Calculated properties

[PET-MAD (a learned potential)] (10-15) ruthenium grain boundary (form 2) containing an interstitial oxygen impurity at position 3: segregation energy per defect = -1.91 eV, excess volume = 0.426 Å
[PET-MAD (a learned potential)] Σ9(114) Cu GB + S_Cu (loose site): segregation energy per defect = 0.22 eV, boundary energy = 0.82 J/m², excess volume = 0.752 Å